{"formula": "Cu2Li2LuSi2", "sg": "R-3m, no. 166", "xc": "DFT-r2SCAN", "net spin moment [μB per atom]": 0.0}
{"formula": "BaMgTe2", "sg": "R-3m, no. 166", "xc": "r2SCAN+rVV10", "conduction-band effective mass [m₀]": 0.41}
{"formula": "B2NaO6Ta", "sg": "R-3, no. 148", "case": "temperature: 300", "xc": "Boltzmann equation in r2SCAN", "average κ_L at 300 K (BTE, r2SCAN) [W/(m·K)]": 6.27, "lattice thermal conductivity along the least conductive direction at 300 K (r2SCAN) [W/(m·K)]": 2.18, "κ_L,max/κ_L,min (r2SCAN, 300 K)": 3.8, "average frequency-normalised phonon broadening at 300 K at the r2SCAN level [%]": 2.3, "off-diagonal share of the lattice thermal conductivity at 300 K from r2SCAN Boltzmann transport [%]": 4}
{"formula": "O3Rb2Ti", "sg": "Cmce, no. 64", "xc": "DFT-HSE06", "calculated VBM–CBM gap [eV]": 5.7}
{"formula": "corundum-type Mg4Nb2O9", "xc": "DFT-r2SCAN", "net spin moment [μB per atom]": 0.0}
{"formula": "CaLiN2Y", "sg": "P3m1, no. 156", "xc": "r2SCAN+rVV10, for one domain at 0 K", "magnitude of d_33 along [001] [pC/N]": 2.0}
{"formula": "LiSGaF (LiSrGaF6)", "sg": "P-31c", "xc": "DFT-HSE06", "calculated VBM–CBM gap [eV]": 9.0}
{"formula": "Bi2S3", "sg": "Pnma", "experiment": "Bi2S3 (bismuthinite, Pnma): formation enthalpy = -141.8 kJ/mol (298 K)", "xc": "r2SCAN+rVV10", "formation energy per atom [eV/atom]": -0.4}